Calculated properties

B3 AlAs, Si at the Al position (SiAl), charge +1, Td symmetry
functional: RPBE at r2SCAN's lattice
average distance between the defect Si and its 4 neighbouring As atoms in a supercell of 64 lattice sites sampled at a single k-point: 2.401 Å